Calculated properties

DFT (LDA) run on Ba-doped monoclinic Hf₀.₅Zr₀.₅O₂ (P21/c) with Ba on 6.25% of cation sites and charge-compensating vacancies on 3.12% of O sites, unstressed, disorder represented by a single Hf₁₅Zr₁₅Ba₂O₆₂ quasirandom cell (remark: not checked against measurements) finished: mean optical permittivity = 5.11
DFT-PBEsol run on ZrO₂ (polar orthorhombic, No. 29) doped with Ga on 12.5% of cation sites and F on 6.25% of anion sites, unstressed, disorder represented by a single Zr₂₈Ga₄O₆₀F₄ quasirandom cell (remark: not checked against measurements) finished: mean optical permittivity = 5.23
DFT (LDA) run on Sc-doped polar orthorhombic ZrO₂ (Pca2₁) with Sc on 6.25% of cation sites and charge-compensating vacancies on 1.56% of O sites, unstressed, disorder represented by a single Zr₃₀Sc₂O₆₃ quasirandom cell (remark: not checked against measurements) finished: mean optical permittivity = 5.44
DFT-PBEsol run on Pca21-phase ZrO₂ doped with 6.25% La and 3.12% Ce (cation-site basis) and containing 1.56% compensating O vacancies (O-site basis), unstressed, disorder represented by a single Zr₂₉La₂CeO₆₃ quasirandom cell (remark: not checked against measurements) finished: mean optical permittivity = 5.54